First-principles data

1. Sc2ZrPd (P4/mmm), neutral antisite scandium on the zirconium sublattice (Sc(Zr)), 32-atom cell, μi = μi(pure element): hybrid DFT (HSE06) (remark: doubtful: it includes the strain energy of another functional's geometry) E_f 0.06 eV
2. Li2CaAg2As2 (R-3m), neutral antisite arsenic on the silver sublattice (As(Ag)), 28-atom cell, μi = μi(pure element): LAK (remark: doubtful: it includes the strain energy of another functional's geometry) E_f 1.16 eV
3. HgZn2SSe2 (I-4m2), neutral Se-on-S antisite, 30-atom cell, from the pure elements: DFT (r2SCAN) E_f 0.17 eV
4. IrSn4 (C2/m), neutral hydrogen interstitial (H(i)), Ir-rich environment, 30 atoms per supercell: DFT-PBEsol E_f 0.40 eV
5. In4Ga3As4Sb3 (Cm), neutral antimony vacancy defect (Vac(Sb)) (site 2 of 3), 42-atom cell, μi = μi(pure element): PET-MAD-S 1.6+D3(BJ) (machine-learned potential) E_f 1.42 eV
6. CdS (cadmium sulfide) (R3m), neutral cadmium vacancy defect (Vac(Cd)) (site 2 of 3), S-rich environment, 24 atoms per supercell: MACE-MPA-0 (machine-learned potential) E_f 1.75 eV
7. PtNb2S4Se2 (C2/m), neutral niobium vacancy defect (Vac(Nb)), 27-atom cell, μi = μi(pure element): optB88-vdW (remark: doubtful: it includes the strain energy of another functional's geometry) E_f 6.18 eV
8. TaNb3W2C3 (P3m1), neutral Nb-on-Ta antisite, 36-atom cell, from the pure elements: DFT-PBEsol E_f 0.16 eV
9. CdZn6S7 (C2), neutral Cu interstitial, 28-atom cell, from the pure elements: DFT-PBEsol E_f 2.75 eV
10. ZrRh3Ge2 (P63/mmc), neutral oxygen interstitial (O(i)), 36-atom cell, μi = μi(pure element): mBEEF (remark: doubtful: it includes the strain energy of another functional's geometry) E_f -1.48 eV
11. BaYCuNiO5 (P4mm), neutral Cu vacancy, 36-atom cell, from the pure elements: DFT-PBEsol (remark: doubtful) E_f 1.65 eV
12. Cs2KRhCl6 (Fm-3m), neutral antisite cesium on the potassium sublattice (Cs(K)), 40-atom cell, μi = μi(pure element): r2SCAN+D3(BJ) E_f 0.72 eV
13. Ti2TaSi6 (C222), neutral silicon vacancy defect (Vac(Si)) (10-fold site), 36-atom cell, μi = μi(pure element): PET-OMat-S (machine-learned potential) E_f 2.06 eV
14. Li2BaSrSb2 (P-3m1), neutral antisite strontium on the barium sublattice (Sr(Ba)), 24-atom cell, μi = μi(pure element): DFT-PBEsol E_f 0.12 eV
15. KGeH3 (potassium germyl) (Pmn21), neutral germanium vacancy defect (Vac(Ge)), 40-atom cell, μi = μi(pure element): DFT (LDA) (remark: doubtful: it includes the strain energy of another functional's geometry) E_f 1.33 eV
16. YGa4Al (Pmma), neutral gallium vacancy defect (Vac(Ga)) (next to 4 Al, 6 Ga and 2 Y), 48-atom cell, μi = μi(pure element): DFT (LDA) (remark: doubtful: it includes the strain energy of another functional's geometry) E_f 0.38 eV
17. Sr4Mg3 (P6/mmm), neutral O interstitial, 42-atom cell, Mg-rich: hybrid DFT (HSE06) (remark: doubtful: it includes the strain energy of another functional's geometry) E_f -5.48 eV
18. Ta4Nb4CN3 (P3m1), neutral antisite carbon on the nitrogen sublattice (C(N)) (site 3 of 3), 48-atom cell, μi = μi(pure element): hybrid DFT (HSE06) (remark: doubtful: it includes the strain energy of another functional's geometry) E_f 0.35 eV
19. Ti5Ta5Si6 (Amm2), neutral tantalum vacancy defect (Vac(Ta)) (next to 5 Si, 4 Ta and 6 Ti), 32-atom cell, μi = μi(pure element): SCAN+rVV10 (remark: doubtful: it includes the strain energy of another functional's geometry) E_f 3.10 eV
20. Nb2W2S5Se3 (Cm), neutral sulfur vacancy defect (Vac(S)) (site 5 of 5), 24-atom cell, μi = μi(pure element): MS-PBEl (remark: doubtful: it includes the strain energy of another functional's geometry) E_f 2.04 eV
21. Ag2GaAl6 (C2/m), neutral antisite gallium on the aluminum sublattice (Ga(Al)) (next to 4 Ag, 7 Al and 1 Ga), 27-atom cell, μi = μi(pure element): DFT (LDA) (remark: doubtful: it includes the strain energy of another functional's geometry) E_f 0.03 eV
22. Hf6FeGe2 (P31m), neutral nitrogen interstitial (N(i)), 27-atom cell, μi = μi(pure element): optPBE-vdW (remark: doubtful: it includes the strain energy of another functional's geometry) E_f -2.47 eV
23. Sr2CaMoN4 (Pmn21), neutral calcium vacancy defect (Vac(Ca)), 32-atom cell, μi = μi(pure element): SevenNet-l3i5 (machine-learned potential) E_f 3.01 eV
24. YNiZn11 (P-1), neutral zinc vacancy defect (Vac(Zn)) (next to 2 Ni and 8 Zn), 26-atom cell, μi = μi(pure element): PET-OMat-S (machine-learned potential) E_f 0.97 eV